First-principles data

SrCu2Ag3 [#191] was studied in r2SCAN meta-GGA, where its Cu–Ag nearest-neighbor distance equals 2.66 Å and its Sr–Cu nearest-neighbor distance equals 3.26 Å.
FePdGa2 [#123] was studied in r2SCAN meta-GGA (remark: metallic, and in good metals electrons carry most of the heat), where its K/G equals 2.26, its P-wave velocity V_P equals 4.86 km/s, its sound velocity v_T (shear mode) equals 2.57 km/s, its mean sound speed equals 2.87 km/s, its Θ_D equals 359 K and its minimum phonon thermal conductivity equals 0.98 W/m-K.
Within r2SCAN meta-GGA, Y2PdPt3Ge4 [#115] is found to have an imaginary dielectric function ε_2 (interband only) at 0.5 eV of 56, an imaginary dielectric function ε_2 (interband only) at 0.75 eV of 40, an imaginary dielectric function ε_2 (interband only) at 1 eV of 31, an imaginary dielectric function ε_2 (interband only) at 1.25 eV of 23, an imaginary dielectric function ε_2 (interband only) at 1.5 eV of 18 and an imaginary dielectric function ε_2 (interband only) at 2 eV of 13.
Within r²SCAN shifted to the HSE06 gap, CsKCd2F6 [#123] is found to have a static refractive index n(0) of 1.52, a clamped-ion dielectric permittivity ε(∞) of 2.30, a refractive index n (λ = 589 nm) of 1.53, a long-wavelength Δn of 0.000, an optical birefringence at 589 nm of 0.000 and an Abbe's number of 73.
Within r2SCAN meta-GGA, CaMg14Sb [#38] is found to have a zz component of the Ca electric-field-gradient tensor in its principal axis system of 0.68 ×10²¹ V/m², a Ca-site field-gradient asymmetry parameter of 0.18, an absolute value of the nuclear quadrupole coupling constant of calcium of 0.670 MHz, a highest pure quadrupole resonance frequency of calcium of 0.143 MHz, a zz component of the Sb electric-field-gradient tensor in its principal axis system of -17.7 ×10²¹ V/m² and a Sb-site field-gradient asymmetry parameter of 0.82.
Within r²SCAN+rVV10, Na3PtSb2 [#71] is found to have a Pt 5d PDOS at E_F (states/eV/Pt atom) of 0.29, a Sb 5s PDOS at E_F (states/eV/Sb atom) of 0.012 and a Sb 5p PDOS at E_F (states/eV/Sb atom) of 0.59.
C12H8CuN4O2 [#2] was studied in r²SCAN+rVV10, where its E_form equals -0.11 eV per atom.
Within r²SCAN + SOC, CaAgScS3 [#63] is found to have an energy separation of the spin-split valence bands of 0.00 meV, a valence-band spin-splitting constant of 0.00 eV Å, a conduction band spin-splitting energy of 0.00 meV and a SOC-induced spin-splitting parameter α (conduction band) of 0.00 eV Å.
Within r2SCAN meta-GGA, HfCuSi2 [P4/nmm] is found to have a 5d orbital population per Hf atom (occupied states) of 3.4, an E_F-referenced center of mass of the occupied Hf 5d partial DOS of -2.60 eV, a 3d orbital population per Cu atom (occupied states) of 9.7, an E_F-referenced center of mass of the occupied Cu 3d partial DOS of -3.70 eV, a 3p orbital population per Si atom (occupied states) of 2.9 and an E_F-referenced center of mass of the occupied Si 3p partial DOS of -3.40 eV.
Within r2SCAN meta-GGA, Zr5Sn2C3 [#166] is found to have a Zr 4d PDOS at E_F (states/eV/Zr atom) of 0.40, a Sn 5s PDOS at E_F (states/eV/Sn atom) of 0.019, a Sn 5p PDOS at E_F (states/eV/Sn atom) of 0.20 and a C 2p PDOS at E_F (states/eV/C atom) of 0.055.
BaSrIn2Ge2 [P-3m1] was studied in r2SCAN meta-GGA, where its CIE 1976 lightness equals 70, its CIELAB red-green coordinate a* equals 3, its CIELAB b* equals -2 and its C*_ab equals 3.
ErRu2P2 [I4/mmm] was studied in r2SCAN meta-GGA, where its 400–700 nm absorption cross section per volume of a sphere in water in the small-particle limit equals 16 μm²/μm³ and its 700–1350 nm absorption cross section per volume of a sphere in water in the small-particle limit equals 5.8 μm²/μm³.
CoSb2O3Br2 [#2] was studied in HSE06 hybrid DFT, where its computed minimum direct band gap equals 3.51 eV and its computed band-gap energy (incl. SOC) equals 3.44 eV.
Within r2SCAN meta-GGA, La2Pd6Ga [#166] is found to have a 4s orbital population per Ga atom (occupied states) of 1.1, an E_F-referenced center of mass of the occupied Ga 4s partial DOS of -7.34 eV, a 4p orbital population per Ga atom (occupied states) of 2.2 and an E_F-referenced center of mass of the occupied Ga 4p partial DOS of -3.08 eV.
Within r²SCAN+rVV10, Fr2BeSe2 [#12] is found to have a 4p orbital population per Se atom (occupied states) of 4.9 and a centroid of the occupied Se 4p PDOS (E_VBM = 0) of -1.26 eV.
Al2CrO5 [#15] was studied in r²SCAN+U, where its energy above the ground-state hull equals 50 meV per atom and its ρ equals 4.25 g/cc.
Y2CoCdC [P4/mmm] was studied in r2SCAN meta-GGA, where its 400–700 nm absorption cross section per volume of a sphere in water in the small-particle limit equals 16 μm²/μm³ and its 700–1350 nm absorption cross section per volume of a sphere in water in the small-particle limit equals 7.9 μm²/μm³.
Within r2SCAN meta-GGA, FeNiPt [#5] is found to have a Fe–Ni nearest-neighbor distance of 2.53 Å, a Fe–Pt nearest-neighbor distance of 2.58 Å and a Ni–Pt nearest-neighbor distance of 2.58 Å.
monopotassium phosphate (KH2PO4) [#43] was studied in r2SCAN meta-GGA, where its 2p orbital population per O atom (occupied states) equals 5.1 and its centroid of the occupied O 2p PDOS (E_VBM = 0) equals -2.48 eV.
Within r²SCAN+rVV10, C10H16N6O6 [P21/c] is found to have a 2p orbital population per C atom (occupied states) of 2.8, a centroid of the occupied C 2p PDOS (E_VBM = 0) of -4.91 eV, a 1s orbital population per H atom (occupied states) of 0.7, a centroid of the occupied H 1s PDOS (E_VBM = 0) of -5.89 eV, a 2p orbital population per O atom (occupied states) of 4.5 and a centroid of the occupied O 2p PDOS (E_VBM = 0) of -2.84 eV.
Within r²SCAN+rVV10, BaIrBi2 [#63] is found to have a CIE 1976 lightness of 74, a CIELAB red-green coordinate a* of -2, a CIELAB b* of 5 and a C*_ab of 6.
Ag3Au6Ga [#11] was studied in r2SCAN meta-GGA, where its E_form equals -0.07 eV per atom.
Within r2SCAN meta-GGA, La2NiGa7 [#99] is found to have a bulk elastic modulus of 83 GPa.
Within r²SCAN+rVV10, YAgMgTe3 [#11] is found to have a 4d orbital population per Ag atom (occupied states) of 9.9, a centroid of the occupied Ag 4d PDOS (E_VBM = 0) of -4.56 eV, a 4d orbital population per Y atom (occupied states) of 1.9, a 5s orbital population per Te atom (occupied states) of 1.8, a centroid of the occupied Te 5s PDOS (E_VBM = 0) of -10.96 eV and a 5p orbital population per Te atom (occupied states) of 4.8.
C16H10AgClN4O6 [#2] was studied in r²SCAN+rVV10, where its average volume per atom equals 10.9 Å^3/atom.
Within r2SCAN meta-GGA, ZrAsTe [Immm] is found to have a plasma frequency ω_p of 1.16 eV, an RMS Fermi velocity of 3.17 ×10⁵ m/s, a λ × ρ_0 of 126 ×10⁻¹⁶ Ω m², a minimum plasma frequency of 0.99 eV, a max. plasma freq. of 1.44 eV and a best-axis ρλ of 89.2 ×10⁻¹⁶ Ω m².
Fr2LiCrCl6 [P-3m1] was studied in HSE06 hybrid DFT, where its computed band gap E_g equals 4.26 eV.
Ca2Ni2Zn [#15] was studied in r2SCAN meta-GGA, where its DOS at E_F equals 0.47 per eV per atom.
C10H18N2O6 [#4] was studied in r²SCAN+rVV10, where its average volume per atom equals 8.1 Å^3/atom.
Mg4AuZn [I422] was studied in r2SCAN meta-GGA, where its E_form equals -0.28 eV per atom.
Within r2SCAN meta-GGA, Ca2LaAu3 [P4/mmm] is found to have an average Bader charge of Ca of 1.39 e, an average Bader charge of La of 1.50 e and an average Bader charge of Au of -1.43 e.
Pb5Ti5O14 [P1] was studied in r²SCAN+U, where its electron density-of-states effective mass equals 5.4 mₑ, its effective density of states in the conduction band at 300 K equals 3.1e+20 cm^-3, its gap to the next-higher conduction band equals 0.31 eV, its effective mass of a hole (m*_h) equals 2.5 mₑ, its m_h* (DOS) equals 3.9 mₑ and its N_v at 300 K equals 2e+20 cm^-3.